Computed values

Compound, Symmetry, Case, Method, Remark, Result
CdSb, P63/mmc, -, PW91, -, density of states within about 0.2 eV of the Fermi level 0.504 states/eV per atom; mean Fermi velocity 9.515 10⁵ m/s
CuPt-type Ga2AsSb, -, at p = 3 GPa, PBEsol, -, density of states within about 0.2 eV of the Fermi level 0.021 states/eV per atom
ZrHf4N5, R-3m, -, AM05, -, density of states within about 0.2 eV of the Fermi level 0.305 states/eV per atom
IrCoNi2Si4, Pm, -, SCAN, -, density of states within about 0.2 eV of the Fermi level 0.326 states/eV per atom
Nb6CN2, P312, -, LDA, -, density of states within about 0.2 eV of the Fermi level 0.339 states/eV per atom
La2Co3, Cmce, -2% biaxial strain in the (001) plane, PBEsol, -, "density of states within about 0.2 eV of the Fermi level 0.928 states/eV per atom; spin polarisation near the Fermi level -31.16 %; energy relative to the unstrained cell 3.139 meV/atom; mean in-plane stress, positive in tension -1.433 GPa"
NiCu2Al, Cmmm, +3% biaxial strain parallel to (010), rev-vdW-DF2, -, density of states within about 0.2 eV of the Fermi level 0.528 states/eV per atom; mean Fermi velocity 4.778 10⁵ m/s
Cd4Se3S, Pm-3m, -, PBEsol, doubtful, density of states within about 0.2 eV of the Fermi level 0.158 states/eV per atom